Calculations on a substitutional Se impurity at the S site (Se_S) in TiCu3S4 (P-43m, #215) (1 in 16) with DFT-LDA (remark: doubtful: it includes the strain energy of another functional's geometry) yield a substitution energy E_sub of 0.5 eV.

Calculations on a (010)-oriented surface of ScBi3O6 (P21/c, #14) (9.2 Å film) with r²SCAN+rVV10 yield a calculated direct band gap of 2.597 eV.